Simulation summary

orthorhombic rhenium silicide Re$_{2}$Si in #62 was studied in r2SCAN meta-GGA, where its calculated density equals 16.12 g/cm3, its energy relative to competing phases equals 19 meV atom⁻¹, its cohesive energy per atom equals 6.82 eV/atom and its D(E$_{F}$) equals 0.52 per eV per atom.